Simulation summary

When ScSF (Pmmn) is calculated with r2SCAN+D3(BJ), the average electron effective mass is 2.10 m0.

When tetragonal CrHfF6 (I4/mmm, tetragonal) (↑↓↑↓ spin stacking of (110) planes) is calculated with PBEsol+SOC (remark: doubtful: it includes the strain energy of another functional's geometry), the energy relative to the FM-initialized state is -2.17 meV per Cr atom.

When rhombohedral SrCaIrRh3 (R3m, rhombohedral) is calculated with PET-MAD-S 1.6 (machine-learned potential), the isotropic shear modulus μ (Hill approximation) is 45.42 GPa, the polycrystalline Young's modulus (Hill) is 121.8 GPa, the C11 is 192.9 GPa, the C12 is 85.60 GPa, the C13 is 96.63 GPa and the C33 is 211.1 GPa.

When cyclododecasulfur (elemental sulfur) (ε_biax = -1.5% in the (001) plane) is calculated with r2SCAN+D3(BJ), the distance from sulfur to the furthest atom in its first coordination sphere is 2.051 Å and the out-of-plane strain normal to (001) is 0.894 %.

We ran PBEsol+SOC on ThCr2Si2-type LaCo2Si2 and found that its N(E) within ~0.4 eV of EF is 0.779 states/eV per atom.

We ran DFT (PBEsol) on rhombohedral Mo2Sb3 (R-3c, rhombohedral) and found that its C33 is 140.6 GPa, its C44 is 93.74 GPa and its Poisson's ratio (Voigt–Reuss–Hill average) is 0.407.

We ran DFT (r2SCAN) on cubic CuIr7 (Fm-3m, cubic) (-3% (001) biaxial strain, out-of-plane dimension fixed) and found that its E(ε) − E(0) is 66.57 meV atom⁻¹ and its average of the two in-plane principal stresses (tension taken as positive) is -27.69 GPa.

When orthorhombic In3Ba2SrAsSb2 (Amm2, orthorhombic) is calculated with PET-OMat-S (machine-learned potential) (remark: doubtful: it relaxed to a cell whose proportions differ from the given one's by over 8%; without LO-TO splitting), the highest optical phonon frequency at Γ is 155 cm⁻¹.